DFT results

formula & space group & method & remark & result \\
\hline
BaTmAgSe$_3$ & Cmcm, No. 63 & r²SCAN+rVV10 shifted to the HSE06 gap & 4f levels left out & calculated onset above band gap 0.46 eV; onset of direct absorption at 10 per μm 3.66 eV; direct absorption at 589 nm 0.00 per μm; efficiency of an ideal solar cell 0.5 μm thick by direct absorption 9.2 % \\
C$_{30}$H$_{32}$N$_2$O$_2$S$_2$Si$_2$ & P$\bar{1}$, No. 2 & r²SCAN+rVV10 shifted to the HSE06 gap & - & calculated onset above band gap 0.00 eV; onset of direct absorption at 10 per μm 2.45 eV; direct absorption at 589 nm 0.00 per μm \\
Fr2HgTe2 & C2/m & r²SCAN+rVV10 shifted to the HSE06 gap & - & calculated onset above band gap 0.30 eV; onset of direct absorption at 10 per μm 3.05 eV; direct absorption at 589 nm 0.00 per μm; efficiency of an ideal solar cell 0.5 μm thick by direct absorption 10.7 % \\
LaVS3 & Pnma & r²SCAN shifted to the HSE06 gap & - & calculated onset above band gap 0.05 eV; onset of direct absorption at 10 per μm 1.54 eV; direct absorption at 589 nm 6.3 per μm; efficiency of an ideal solar cell 0.5 μm thick by direct absorption 29.7 % \\